tetragonal Na3SbS4 in P-421c
functional: r²SCAN
energy separation between the two highest valence bands: 0.00 eV

Ag2HfF6 in P42/mnm
functional: r²SCAN
energy separation between the two highest valence bands: 0.00 eV

PtGeSeS2 in C2/m
functional: r2SCAN+rVV10
energy separation between the two highest valence bands: 0.30 eV

C16H20O2S in P-1
functional: r2SCAN+rVV10
energy separation between the two highest valence bands: 0.20 eV

Rb2CuBr5 in I4mm
functional: r2SCAN+rVV10
energy separation between the two highest valence bands: 0.08 eV

RbLi2F3 in I4/mmm
functional: r²SCAN
energy separation between the two highest valence bands: 0.00 eV

Rb3OI in P63/mmc
functional: r2SCAN+rVV10
energy separation between the two highest valence bands: 0.00 eV

Ag2BeSiSe4 in I-4
functional: r²SCAN
energy separation between the two highest valence bands: 0.24 eV

Rb4BiH in Cmcm
functional: r2SCAN+rVV10
energy separation between the two highest valence bands: 0.10 eV

RbNaPoCl6 in P312
functional: r2SCAN+rVV10
energy separation between the two highest valence bands: 0.28 eV

Rb3AgTe2 in R-3c
functional: r2SCAN+rVV10
energy separation between the two highest valence bands: 0.00 eV

LuCuO3 in Pnma
functional: r²SCAN
energy separation between the two highest valence bands: 0.00 eV

K2Hg2Te2Se in C2/m
functional: r2SCAN+rVV10
energy separation between the two highest valence bands: 0.00 eV

LaYZn2As2O2 in P4mm
functional: r²SCAN
energy separation between the two highest valence bands: 0.00 eV

RbCuMgTe2 in Cmme
functional: r2SCAN+rVV10
energy separation between the two highest valence bands: 0.03 eV

Tm4Zr3O12 in P-1
functional: r²SCAN
energy separation between the two highest valence bands: 0.00 eV

C12H14N2O3S in P-1
functional: r2SCAN+rVV10
energy separation between the two highest valence bands: 0.29 eV

Na2SrThTe4 in P2/m
functional: r2SCAN+rVV10
energy separation between the two highest valence bands: 0.00 eV

TlPbDyBr6 in P-31c
functional: r2SCAN+rVV10
energy separation between the two highest valence bands: 0.07 eV

cotunnite-type MgH2
functional: r²SCAN
energy separation between the two highest valence bands: 0.36 eV

InAsO4·H2O in P-1
functional: r²SCAN
energy separation between the two highest valence bands: 0.35 eV

K2ZnSi in Cmcm
functional: r²SCAN
energy separation between the two highest valence bands: 0.79 eV

CsH5P2O6 in C2/c
functional: r²SCAN
energy separation between the two highest valence bands: 0.05 eV

C6H8N2O3S in P21/c
functional: r2SCAN+rVV10
energy separation between the two highest valence bands: 0.00 eV

CsRb2GaO3 in C2/m
functional: r²SCAN
energy separation between the two highest valence bands: 0.00 eV

Pb2MgO5 in Cmcm
functional: r²SCAN
energy separation between the two highest valence bands: 0.03 eV

Ca3TeO6 in R3
functional: r²SCAN
energy separation between the two highest valence bands: 0.05 eV

normal spinel Mg2TiO4 in Fd-3m
functional: r²SCAN
energy separation between the two highest valence bands: 0.00 eV

Rb2LiAlF6 in R-3m
functional: r²SCAN
energy separation between the two highest valence bands: 0.04 eV

K2CdBiH in P21/m
functional: r2SCAN+rVV10
energy separation between the two highest valence bands: 0.13 eV

Rb2ZrH6 in Ama2
functional: r²SCAN
energy separation between the two highest valence bands: 0.17 eV

Li3DySe3 in R-3
functional: r²SCAN
energy separation between the two highest valence bands: 0.08 eV